{"compound": "VRe", "space_group": "Pm-3m", "method": "PET-OMat-S (machine-learned potential)", "energy relative to the Imma structure [meV/atom]": -32.02}